Q: What does r2SCAN+rVV10 give for C9H11N3O4 (P21)?
A: The energy offset between the first and second valence bands is 0.00 eV.

Q: What does r2SCAN give for NdGeBO5 (P2_1/c, monoclinic)?
A: The energy offset between the first and second valence bands is 0.00 eV.

Task: estimate the r2SCAN+rVV10 result for C16H16 (P2_1/c, monoclinic).
Answer: energy offset between the first and second valence bands 0.00 eV

Task: estimate the r2SCAN result for CsGaHP3O10 (Pca2_1, orthorhombic).
Answer: energy offset between the first and second valence bands 0.00 eV

Q: What does r2SCAN+rVV10 give for C8H14Cl2N2O2Pd (P-1, triclinic)?
A: The energy offset between the first and second valence bands is 0.07 eV.

Task: estimate the r2SCAN result for CaY2O4 (Cmcm).
Answer: energy offset between the first and second valence bands 0.06 eV

Task: estimate the r2SCAN result for Rb2SrTa2O7 (I4/mmm, tetragonal).
Answer: energy offset between the first and second valence bands 0.00 eV

Task: estimate the r2SCAN+rVV10 result for Na2SrCl4 (Cmcm, orthorhombic).
Answer: energy offset between the first and second valence bands 0.05 eV